First-principles data

ordered PbSi₀.₂₅Ge₀.₇₅ in P3m1, #156; hybrid DFT (HSE06); lowest optical phonon at the zone centre (negative if imaginary): 26.63 cm⁻¹